DFT results

crystal	space group	system	functional	remark	result
orthorhombic Cu2Mg2O5Zn	Imm2, #44	-	MACE-MPA-0 (machine-learned potential)	-	lowest zone-center optical phonon frequency (negative if imaginary) 62.75 cm^-1
orthorhombic ordered HgS0.75Te0.25	Amm2, #38	-	Stillinger-Weber (force field)	without LO-TO splitting	highest phonon wavenumber at q = 0 (without LO–TO splitting) 340 cm^-1
C11b PdZr2	-	+3% shear deformation between [110] and [001]	DFT (PBEsol)	-	DOS near EF (about ±0.2 eV) 0.672 states/eV per atom; Fermi velocity averaged over the Fermi surface 4.267 10⁵ m/s; E(ε) − E(0) 3.693 meV atom⁻¹; shearing stress (τ) 2.028 GPa
anatase TiO2	I41/amd	+4.5% shear strain between [001] and [100]	r2SCAN meta-GGA	doubtful: the differences between the cells may be largely numerical noise or rounding	lowest zone-center optical phonon frequency (negative if imaginary) 137.1 cm^-1
rhombohedral ordered GeS0.25Se0.25Te0.5	R-3m, #166	external pressure of 1.5 GPa	DFT-LDA	-	atomic volume 22.6 Å³/atom
Au4Ag2ZnCd	I4/mmm	+3% uniaxial strain along [110]	r2SCAN meta-GGA	without LO-TO splitting	highest phonon wavenumber at q = 0 (without LO–TO splitting) 156 cm^-1
tetragonal ordered RuGa0.5Al0.5	P4/mmm, #123	-	DFT (PBEsol)	without LO-TO splitting	highest phonon wavenumber at q = 0 (without LO–TO splitting) 326 cm^-1
orthorhombic Ga3Mo3Nb3ScTi2	Cmm2, #35	-	PET-OMAD-S (machine-learned potential)	-	E_f -0.31 eV per atom
trigonal MoSe2TaTe2	P3m1, #156	(0001) biaxial strain, ε = -1.6%	r2SCAN+rVV10	-	atomic volume 23.4 Å³/atom
orthorhombic NbTa2V2	Amm2, #38	-	r2SCAN meta-GGA	-	E_f 0.04 eV per atom
orthorhombic CNbSiW	Pmm2, #25	-	LDA+SOC	-	DOS near EF (about ±0.2 eV) 0.477 states/eV per atom; Fermi velocity averaged over the Fermi surface 3.741 10⁵ m/s
tetragonal Nb2V	I4/mmm, #139	-	HISS	without LO-TO splitting	highest phonon wavenumber at q = 0 (without LO–TO splitting) 216 cm^-1